Compound, System, Method, Remark, "Average E_ads at 1.0 adsorbates/nm², negative for exothermic adsorption [eV]", "Average E_ads at 3.9 adsorbates/nm², negative for exothermic adsorption [eV]", "Average E_ads at 5.9 adsorbates/nm², negative for exothermic adsorption [eV]", "Average E_ads at 7.9 adsorbates/nm², negative for exothermic adsorption [eV]", "Average E_ads at 8.9 adsorbates/nm², negative for exothermic adsorption [eV]", "Average E_ads at 11.8 adsorbates/nm², negative for exothermic adsorption [eV]"
NO-covered Al/Ru-terminated RuAl(110), 1.01 nm² surface supercell, r2SCAN+rVV10//rev-vdW-DF2, not checked against measurements; the slab's lower magnetic state isn't used, -2.87, -3.01, -2.98, -2.96, -2.71, -2.20